First-principles data

SnGe3S2TeSe [Pm, no. 6] (superlattice with a 2 + 2 repeat) was studied in r2SCAN+rVV10 (remark: doubtful), where its CBM effective mass equals 0.31 mₑ.

Within vdW-DF-cx, Cd3SSeTe [Cm, no. 8] is found to have a CBM effective mass of 0.07 mₑ.

cubic BaTiO3 [Pm-3m, no. 221] was studied in LDA, where its CBM effective mass equals 0.57 mₑ. Experiment gives BaTiO3 (P4mm) an electron mass of 6.5 m_e (n-type).

Within PBE, CsRbBr2 [P4/mmm, no. 123] (superlattice with a 4 + 4 repeat) (remark: doubtful: the result may have an error that comes from the set-up or the analysis) is found to have a CBM effective mass of 0.41 mₑ.

Ga4P2SbAs [Cm, no. 8] (superlattice with a 1 + 1 repeat) was studied in GLLB-SC, where its CBM effective mass equals 0.09 mₑ.

Within SCAN, Cd4S2TeSe [P-4m2, no. 115] (superlattice with a 1 + 1 repeat) is found to have a CBM effective mass of 0.10 mₑ.

Cd3ZnS2TeSe [Pm, no. 6] (superlattice with a 2 + 2 repeat) was studied in WC, where its CBM effective mass equals 0.08 mₑ.

Within PBE, CsRbSe [P4/nmm, no. 129] (superlattice with a 1 + 1 repeat) is found to have a CBM effective mass of 0.33 mₑ.

Ba2TeSe [P4/nmm, no. 129] (superlattice with a 2 + 2 repeat) was studied in LDA (remark: doubtful), where its CBM effective mass equals 0.36 mₑ.

Within PBE+D3(BJ), SnSi2GeO8 [P-4m2] (1 + 1 superlattice) is found to have a CBM effective mass of 0.54 mₑ.

Within PBE, BaSrCa2N2Cl2 [R3m] (2 + 2 superlattice) is found to have a CBM effective mass of 1.08 mₑ.

ZrSnS3Te [P2] (2 + 2 superlattice) was studied in r²SCAN, where its CBM effective mass equals 0.64 mₑ.

Within PBE, Ti2Ni2SiGe [R3m, no. 160] (superlattice with a 1 + 1 repeat) is found to have a CBM effective mass of 0.95 mₑ.

Within LDA, Ge4S2TeSe [Pm, no. 6] (superlattice with a 3 + 3 repeat) is found to have a CBM effective mass of 0.16 mₑ.

Cs2SnBr3Cl3 [R-3m, no. 166] (superlattice with a 2 + 2 repeat) was studied in r²SCAN, where its CBM effective mass equals 0.49 mₑ.

InI [Cmcm, no. 63] was studied in LDA, where its CBM effective mass equals 0.18 mₑ.

Zn2SeTe [Pmn21, no. 31] was studied in optB88-vdW, where its CBM effective mass equals 0.07 mₑ.

BaSrTi2O6 [Pmma, no. 51] (superlattice with a 2 + 2 repeat) was studied in r²SCAN (remark: doubtful), where its CBM effective mass equals 0.62 mₑ.

Within LAK, CsMgBr3 [P63/mmc, no. 194] is found to have a CBM effective mass of 0.32 mₑ.

LaYBr3Cl3 [P-6, no. 174] (superlattice with a 1 + 1 repeat) was studied in PBEsol, where its CBM effective mass equals 1.51 mₑ.

Within LDA+U, 2H-CuScO2 [P63/mmc, no. 194] is found to have a CBM effective mass of 1.12 mₑ.

Within r²SCAN, AgTaO3 [R-3c, no. 167] is found to have a CBM effective mass of 0.47 mₑ.

Within GLLB-SC, HfZrCl8 [P-1] (2 + 2 superlattice) (remark: doubtful) is found to have a CBM effective mass of 3.91 mₑ.

In2Al2SbAsP2 [Pmm2, no. 25] (superlattice with a 1 + 1 repeat) was studied in LDA, where its CBM effective mass equals 0.10 mₑ.